| compound | system | functional | ⁷⁵As nuclear quadrupole coupling constant [MHz] | integrated spin magnetization in the atom's Voronoi volume [electrons] |
|---|---|---|---|---|
| GaAs | Pt_i, charge +1, spin 1/2, about C1 symmetry, nucleus: As with 4 Ga at 2.46 to 2.54 Å and 1 Pt at 2.62 Å, 4.28 Å from the atom with the most spin | r2SCAN on HSE06 geometries | 63.8 | 0.041 |